Calculated properties

Fr2NaLaAt6 in Fm-3m by r²SCAN+rVV10 => mean Bader charge (Fr) 0.85 e, mean Bader charge (Na) 0.85 e, mean Bader charge (La) 1.78 e, mean Bader charge (At) -0.72 e
Cr2GaN MAX phase by DFT (r2SCAN) => elastic constant (C11) 274 GPa, elastic constant (C12) 78.1 GPa, elastic constant (C13) 86.4 GPa, elastic constant (C33) 321 GPa, elastic constant (C44) 128 GPa